With r2SCAN+rVV10, we obtain for an N atom (bonded to O, and to 3 Mo of the surface) of intact adsorbed NO on pristine Mo(110) (surface coverage 0.89 nm⁻²) a bond length N-O of 1.45 Å, a shortest bond length N-Mo (to the surface) of 1.98 Å, a longest bond length N-Mo (to the surface) of 2.21 Å and a height above the adsorbate-free surface's top heavy atom of 1.2 Å. With HSE06 at r2SCAN's lattice, we obtain for a N–Mg defect pair (NO–MgHf) in m-hafnia (defect charge 0, O site with CN = 3, C1 point symmetry) a bond length N-O (at the defect) of 1.364 Å. With HSE06 at r2SCAN's lattice, we obtain for N at an interstitial site (N<sub>i</sub>) in ordered Hf<sub>0.5</sub>Zr<sub>0.5</sub>O<sub>2</sub> (space group Pc, #7) (polar o-phase, alternating Hf/Zr (001) layers, q = -1, 3-coordinate O site, defect point group C1) a bond length N-O (at the defect) of 1.449 Å.